CCSD(T)//ωB97X-D3(BJ) run on gas-phase ion-pair formation e⁻ + LaH(OEt)2 → La(OEt)2⁺ + H⁻ + e⁻ (remark: not checked against measurements) finished: minimum energy thermochemically required for the reaction at 0 K = 6.78 eV
CCSD(T)//ωB97X-D3(BJ) run on gas-phase dissociative electron attachment e⁻ + Hnacnac → CH3NC(CH3)CHCCH3 + NHMe⁻, parent molecule: N,N'-dimethyl-2,4-pentanediimine (enamine) (remark: not checked against measurements) finished: minimum energy thermochemically required for the reaction at 0 K = 3.95 eV